Computed values

## outward F diffusion at stepped Rh(211), F coverage 5.6 atoms/nm² (4 per cell), most weakly bound atom moving from its most stable subsurface site (depth ≤ 2.15 Å) to its most stable surface site, the rest staying adsorbed
rev-vdW-DF2 + harmonic transition-state theory results
remark: not checked against measurements; metastable, as a structure with a displaced host atom lies lower; the saddle leads to a state with a displaced host atom; almost no barrier, so only a formal rate
log10 k (k in s⁻¹) at 200 °C: 13.0
log10 k (k in s⁻¹) at 300 °C: 13.1
log10 k (k in s⁻¹) at 400 °C: 13.1

## Cl out-diffusion at the Al-terminated θ-CuAl2(001) surface, 1.4 Cl atoms/nm², from the lowest-energy site at a depth of 2.15–5 Å to the lowest-energy site within 2.15 Å below the surface
BEEF-vdW + harmonic transition-state theory on rescaled rev-vdW-DF2 geometries and vibrations results
remark: not checked against measurements; metastable, as a structure with a displaced host atom lies lower
log10 k (k in s⁻¹) at 200 °C: 6.5
log10 k (k in s⁻¹) at 300 °C: 7.6
log10 k (k in s⁻¹) at 400 °C: 8.3

## F migration toward the Sc-terminated (010) face of ScSi from below, c < a < b, 10.3 F nm⁻² adsorbed layer with 6 atoms per cell, most weakly bound atom from its lowest-energy site at depth 2.15 to 4.3 Å to its lowest-energy site at depth 0 to 2.15 Å, other atoms of the layer left on the surface
rev-vdW-DF2 + harmonic transition-state theory results
remark: not checked against measurements; a whole plane shifted sideways, so it may depend on the slab's size; the saddle leads to a state with a displaced host atom; the saddle leads to a state with another adatom moved
log10 k (k in s⁻¹) at 200 °C: -0.5
log10 k (k in s⁻¹) at 300 °C: 1.9
log10 k (k in s⁻¹) at 400 °C: 3.5

## F migration at Cu(100) (toward the bulk), the most weakly bound atom of an adsorbed layer of 10.2 F atoms/nm² (6 per cell), with the others left on the surface, from its most stable site on the surface to that 2.15 to 4.3 Å deep
r²SCAN+rVV10 + harmonic transition-state theory on rescaled rev-vdW-DF2 geometries and vibrations results
remark: not checked against measurements; a lower route may have been missed; rough, as the saddle is mainly a motion of other atoms; the saddle leads to a state with another adatom moved
log10 k (k in s⁻¹) at 200 °C: -19.0
log10 k (k in s⁻¹) at 300 °C: -13.6
log10 k (k in s⁻¹) at 400 °C: -9.7

## amorphous-phase As2Se3, reaction Se-Se + HF → Se-F + H-Se of one molecule with one Se-Se bond, typical homopolar bond of 2.33 Å, target Se with 1 Se and 1 As neighbours, departing Se with 1 Se and 1 As neighbours, making 103° with the bond
transition-state theory on r²SCAN+rVV10 results
remark: not checked against measurements; a learned potential made the glass; may be several orders of magnitude too high; the highest of 2 saddles; no tunnelling or back reaction
log10 of the rate constant in s⁻¹ from the pre-reaction complex at 25 °C: -26.3
log10 of the reaction rate per bond in s⁻¹ at 25 °C, in equilibrium with the gas at 1 bar: -26.3

## inward diffusion of C at the N-terminated ε-TaN(10-11) surface, C areal density 1.2 nm⁻², initial state: most stable surface site, final state: most stable subsurface site no deeper than 2.15 Å
BEEF-vdW + harmonic transition-state theory on rescaled rev-vdW-DF2 geometries and vibrations results
remark: not checked against measurements; rough, as the saddle is mainly a motion of other atoms
log10 k (k in s⁻¹) at 200 °C: -5.8
log10 k (k in s⁻¹) at 300 °C: -2.5
log10 k (k in s⁻¹) at 400 °C: -0.3

## chlorine outdiffusion at the titanium (0001) surface, 1.9 chlorine atoms per square nanometer, reaching the best surface site from the best buried site no deeper than 2.15 Å
RPBE + harmonic transition-state theory on rescaled rev-vdW-DF2 geometries and vibrations results
remark: not checked against measurements; magnetic, but relaxed without spin
log10 k (k in s⁻¹) at 200 °C: 11.8
log10 k (k in s⁻¹) at 300 °C: 12.0
log10 k (k in s⁻¹) at 400 °C: 12.2

## amorphous-phase SrTiO3, reaction Ti-O + NH3 → Ti-NH2 + H-O of one molecule with one Ti-O bond, for one 1.83 Å bond taken as typical, with O (coordinated to 2 Ti and 2 Sr, at 90°, 94° and 129° to the bond) displaced from the attacked Ti (5-fold coordinated by O)
transition-state theory on r²SCAN+rVV10 results
remark: not checked against measurements; a learned potential made the glass; other bonds change too; may be several orders of magnitude too high; the search is unsure in glasses with a metal; includes the molecule's move from another atom, where it may react more easily; the attacked bond doesn't fully break; no tunnelling or back reaction
log10 of the rate constant in s⁻¹ from the pre-reaction complex at 25 °C: -3.3

## inward diffusion of O at the Si-terminated ZrSi2(021) surface, axes c < a < b, the most weakly bound atom of an adsorbed layer of 9.8 O atoms/nm² (6 per cell), with the others left on the surface, from its most stable site up to 2.58 Å deep to that 2.58 to 5.16 Å deep
BEEF-vdW + harmonic transition-state theory on rescaled rev-vdW-DF2 geometries and vibrations results
remark: not checked against measurements; metastable, as a structure with a displaced host atom lies lower
log10 k (k in s⁻¹) at 200 °C: -14.7
log10 k (k in s⁻¹) at 300 °C: -9.9
log10 k (k in s⁻¹) at 400 °C: -6.5

## boron ingress at the Si/Ti-terminated (0001) face of Ti5Si3, B areal density 2.1 nm⁻², initial state: most stable surface site, final state: most stable subsurface site no deeper than 2.15 Å
rev-vdW-DF2 + harmonic transition-state theory results
remark: not checked against measurements
log10 k (k in s⁻¹) at 200 °C: 10.0
log10 k (k in s⁻¹) at 300 °C: 10.5
log10 k (k in s⁻¹) at 400 °C: 10.9

## B penetration into MnP-type RhSi through its Si-terminated (011) surface, cell axes b < a < c, 1.3 B per nm², starting at the favoured surface site and ending at the favoured site ≤ 2.15 Å deep
BEEF-vdW + harmonic transition-state theory on rescaled rev-vdW-DF2 geometries and vibrations results
remark: not checked against measurements
log10 k (k in s⁻¹) at 200 °C: 6.6
log10 k (k in s⁻¹) at 300 °C: 7.6
log10 k (k in s⁻¹) at 400 °C: 8.4

## in-diffusion of N at ferromagnetic Co(0001), 10.5 N/nm² adlayer (5/cell), weakest-bound atom, subsurface ≤ 2.15 Å deep → 2.15–4.3 Å deep, most stable site of each range, rest on the surface
rev-vdW-DF2 + harmonic transition-state theory results
remark: not checked against measurements; metastable, as a structure with another adatom moved lies lower
log10 k (k in s⁻¹) at 200 °C: -1.3
log10 k (k in s⁻¹) at 300 °C: 1.2
log10 k (k in s⁻¹) at 400 °C: 2.9